{"compound": "LiRhGeO4", "space_group": "Imma", "method": "HSE", "magnetization M [μB/atom]": 0.00}
{"compound": "ZnInAsSe", "space_group": "R3m", "method": "HSE", "κ_ph(300 K) along a from HSE06 Boltzmann transport calculations [W m⁻¹ K⁻¹]": 9.34, "phononic thermal conductivity κ_ph parallel to the crystallographic b axis at room temperature from the BTE at the HSE06 level [W m⁻¹ K⁻¹]": 9.34, "lattice thermal conductivity along the c axis at room temperature (BTE, HSE06) [W m⁻¹ K⁻¹]": 9.76, "phonon mean free path at which the normalized cumulative κ_L reaches 0.5 (BTE with HSE06, T = 300 K) [nm]": 110.3, "average lattice thermal conductivity without isotope scattering at room temperature from the Boltzmann transport equation using HSE06 [W m⁻¹ K⁻¹]": 9.60, "HSE06-BTE ratio of four-phonon to total scattering for heat-conducting modes at room temperature [%]": 13.3}